Simulation summary

## silanol-terminated α-quartz SiO$_{2}$(0001) slab (geminal SiOH: 9.7 nm⁻²), W atom (in C12H31N4W; bonded to 4 N, and to O of the surface) of reacted W(NtBu)2(NMe2)2 (turned into C12H31N4W (with H from the slab, on O)), coverage 0.70 per nm²
PBEsol ΔSCF on r2SCAN+rVV10 geometries results
remark: not checked against measurements; other products may be lower; less sure for a transition metal in a compound
core-level W 4f7/2 binding-energy shift (relative to W bonded to 4 N in gaseous W(NtBu)2(NMe2)2): 0.46 eV